DFT results

According to r2SCAN+rVV10, the reaction WF6 → WF5* + F* (dissociative adsorption) on bare AlN(10-10) (0.93 nm² cell) has a W-N distance at the transition state (a bond that the reaction forms) of 1.85 Å, a F-Al distance at the transition state (a bond that the reaction forms) of 1.80 Å, a W-F distance at the transition state (a bond that the reaction breaks) of 2.26 Å and a lower bound on the transition state's imaginary frequency of 120 cm-1.